When neutral Pb_Se (next to 6 Pb) in Pb4SnS3Se2 (space group Imm2, no. 44) (30 atoms per supercell) is calculated with DFT-LDA, the calculated energy separation between the highest filled and lowest empty states is 0.000 eV. We ran GGA-PBEsol on MnAgZn (space group P4/nmm, no. 129) (remark: without LO-TO splitting) and found that its highest optical phonon frequency at Γ is 329 cm-1. We ran HSE06 hybrid DFT on the BaSr(311) surface (space group Fd-3m, no. 227) (11.5-Å-thick slab) and found that its electronic density of states near the Fermi level (within about 0.2 eV) is 1.296 states/eV per atom. When Ta_Np in NpAl2 (space group Fd-3m, no. 227) (substitution level 1/8) is calculated with GGA-PBEsol, the electronic density of states near the Fermi level (within about 0.4 eV) is 1.748 states/eV per atom, the spin polarisation of the electronic states near the Fermi level is 64.35 %, the net spin magnetic moment per cell is 28.73 μ_B and the maximum spin magnetic moment on a single atom is 3.762 μ_B.